[DFT-PBEsol] orthorhombic Co2Ru3Mn in Amm2: volume per atom = 11.8 Å3/atom
[DFT-HSE06] orthorhombic Ag2RaSiS4 in I222, [010], [001] shear strain component = +3.6%: average nearest-neighbor distance ⟨dNN⟩ = 2.371 Å, shortest bond length from Ag to its first coordination sphere = 2.521 Å, longest Ag–neighbour distance in the first coordination sphere = 2.526 Å